Calculated properties

Calculations on IrCsS2 (space group R-3m, rhombohedral) with SevenNet-l3i5 (machine-learned potential) yield an elastic stiffness constant C44 of 22.22 GPa, a ν_VRH of 0.333, a polycrystalline longitudinal sound velocity of 4.077 km s⁻¹, a v_t (polycrystal) of 2.041 km s⁻¹ and an elastic-constant Debye temperature T_D of 239.2 K. With PET-OMat-S (machine-learned potential), we obtain for Gd3Te2Se (space group P-3m1) (remark: not the ground state) an elastic stiffness constant C44 of 45.35 GPa, a ν_VRH of 0.328, a polycrystalline longitudinal sound velocity of 3.380 km s⁻¹, a v_t (polycrystal) of 1.710 km s⁻¹ and an elastic-constant Debye temperature T_D of 186.1 K. With r²SCAN, we obtain for Ag2HfMg (space group Fm-3m, cubic) an elastic stiffness constant C44 of 64.22 GPa, a ν_VRH of 0.337, a polycrystalline longitudinal sound velocity of 4.116 km s⁻¹, a v_t (polycrystal) of 2.039 km s⁻¹ and an elastic-constant Debye temperature T_D of 257.8 K. Calculations on V2ZrN (space group P4/nmm, tetragonal) with PET-MAD-S 1.6 (machine-learned potential) yield an elastic stiffness constant C44 of 35.38 GPa, a ν_VRH of 0.340, a polycrystalline longitudinal sound velocity of 6.611 km s⁻¹, a v_t (polycrystal) of 3.255 km s⁻¹ and an elastic-constant Debye temperature T_D of 462.3 K. Calculations on chalcopyrite CdSiSb2 with PET-OMat-S (machine-learned potential) yield an elastic stiffness constant C44 of 25.91 GPa, a ν_VRH of 0.302, a polycrystalline longitudinal sound velocity of 3.654 km s⁻¹, a v_t (polycrystal) of 1.947 km s⁻¹ and an elastic-constant Debye temperature T_D of 205.5 K. With PET-MAD-S 1.6 (machine-learned potential), we obtain for Au2Ca3 (space group P-3m1, trigonal) an elastic stiffness constant C44 of 23.62 GPa, a ν_VRH of 0.304, a polycrystalline longitudinal sound velocity of 3.245 km s⁻¹, a v_t (polycrystal) of 1.720 km s⁻¹ and an elastic-constant Debye temperature T_D of 188.7 K. Calculations on ZnGaZr6 (space group P-6m2, hexagonal) with PET-OMat-S (machine-learned potential) yield an elastic stiffness constant C44 of 50.06 GPa, a ν_VRH of 0.316, a polycrystalline longitudinal sound velocity of 4.675 km s⁻¹, a v_t (polycrystal) of 2.424 km s⁻¹ and an elastic-constant Debye temperature T_D of 293.7 K. Calculations on Au4Pd2Ca (space group I4/mmm, tetragonal) with PET-MAD-S 1.6 (machine-learned potential) yield an elastic stiffness constant C44 of 21.99 GPa, a ν_VRH of 0.377, a polycrystalline longitudinal sound velocity of 3.374 km s⁻¹, a v_t (polycrystal) of 1.500 km s⁻¹ and an elastic-constant Debye temperature T_D of 189.8 K.